When the reaction O-Co(C5H5)* + NH3 → O-Co(NH2)* + CpH (co-reactant's ligand exchange; following O-H* + CoCp2 → O-Co(C5H5)* + CpH; the grafted Co is bonded to one O and one OH of the surface) on hydroxylated α-cristobalite SiO2(101) with 4.9 single silanols per nm² (surface cell area 1.63 nm²) is calculated with HSE06-D3(BJ)//r2SCAN+rVV10 (remark: not checked against measurements; its electronic state is in doubt; the reference surface isn't in its lowest form), the energy of adsorption before reaction, with negative values for bound states is -1.24 eV, the reaction energy ΔE, separated reactants → separated products is 0.90 eV, the energy change from the separated reactants to the separated products, at the energetically preferred site found is 0.42 eV and the reaction energy to the adsorbed product state, referenced to the separated reactants, before desorption is 0.34 eV.

We ran ωB97M-V//r2SCAN+rVV10 on the etch step (*Si)2(*SiH)Si(OH) + HBr(g) → (*Si)2(*SiH)SiBr + H2O(g) (HBr replacing OH) on Si(100)-(2×1), with one OH and one H on each dimer, and every OH on the same side of the row (1.18 nm² cell) (remark: not checked against measurements; a proton is already shared or passed in the adsorbed state; the surface is metastable, as it has a lower form) and found that its energy of adsorption before the reaction step (negative if bound) is -0.44 eV.

We ran r2SCAN+rVV10 on the reaction SiH2Br2(g) → SiH2Br* + Br* (dissociative adsorption) at the two atoms of one dimer (bare Ge and bare Ge) on otherwise H-covered Ge(001)-2×1 (2.56 nm² cell) (remark: not checked against measurements) and found that its energy of adsorption before reaction, with negative values for bound states is -0.47 eV and its reaction energy from separated reactants to product is -1.77 eV.

When the etch step (*N)2(*NH)Si(NH2) + HF(g) → (*N)(*NH)SiF(NH2) + *NH (HF breaking the Si-N back bond (to *N)) on amorphous Si3N4 with 4.3 NH2 and 4.3 NH per nm² (at the Si that starts bonded to N at 1.71, N at 1.71, N at 1.81 and N at 1.85 Å, whose 1.85 Å bond breaks, 1.16 nm² cell) is calculated with r2SCAN+rVV10 (remark: not checked against measurements; one patch of a glass that a learned potential made; one site of one small amorphous model; the surface is metastable, as it has a lower form), the energy change on adsorption of the intact reactant (negative if bound) is -0.95 eV.

We ran rev-vdW-DF2//r2SCAN+rVV10 on the reaction O-H* + MnCp2 → O-Mn(C5H5)* + CpH (first ligand exchange) on α-Al2O3(0001), hydroxylated, 15.3 bridging OH groups/nm² (surface cell area 1.37 nm²) (remark: not checked against measurements) and found that its energy of adsorption before reaction, with negative values for bound states is -1.82 eV, its reaction energy ΔE, separated reactants → separated products is 0.38 eV, its energy change from the separated reactants to the separated products, at the energetically preferred site found is -0.64 eV, its reaction energy to the adsorbed product state, referenced to the separated reactants, before desorption is -0.21 eV and its E_des of the gaseous product is 0.59 eV.

We ran r2SCAN+rVV10 on the reaction AsH3(g) + Cl* → AsH2* + HCl(g) (exchange with a surface group; the two bonds swap partners) at a surface Sn atom next to Ge on (2×1) phase of Cl-covered Ge(001) (surface cell area 2.56 nm²) (remark: not checked against measurements) and found that its energy of adsorption before reaction, with negative values for bound states is -0.21 eV, its reaction energy ΔE, separated reactants → separated products is -0.08 eV, its reaction energy to the adsorbed product state, referenced to the separated reactants, before desorption is -0.18 eV and its E_des of the gaseous product is 0.11 eV.

When the etch step (*Si)2(*SiCl)GeCl + HCl(g) → (*Si)(*SiCl)GeCl2 + *SiH (HCl breaking the Ge-Si back bond) on Si0.5Ge0.5(100)(2×1) with two Cl per dimer (one on each atom) (at the germanium atom that originally has one 2.16 Å Ge-Cl bond and 2.40, 2.41 and 2.46 Å Ge-Si bonds, losing the 2.41 Å bond, 1.22 nm² per cell) is calculated with RPBE//r2SCAN+rVV10 (remark: not checked against measurements; one random arrangement of the alloy), the energy change on adsorption of the intact reactant (negative if bound) is 0.07 eV and the product energy relative to the separated reactants is 1.02 eV.